With r²SCAN, we obtain for Mo substituting for Si (Mo<sub>Si</sub>) in niobium disilicide in No. 180 a q<sub>Bader</sub>(Mo) of 0.08 e, a local magnetic moment on Mo of 0 Bohr magnetons, a V<sub>rel</sub> of 5.8 Å3, a closest Mo-Si contact of 2.63 Å and a closest Mo-Nb contact of 2.66 Å.

Calculations on the Ti-Ti pair (Ti on Al's site) in ruthenium aluminide in No. 221 (CsCl type structure, 108-site supercell, 5.20 Å apart, on lattice sites 5.17 Å apart, sharing 1 host neighbour) with r²SCAN yield a relaxation volume difference ΔΩ<sub>rel</sub> (pair minus sum of isolated defects) of 0.0 Å3, a largest displacement among the host lattice atoms of 0.02 Å, a q<sub>Bader</sub>(Ti) of 1.46 e, a closest Ti-Ru contact of 2.59 Å and a Ti off-site displacement of 0.02 Å.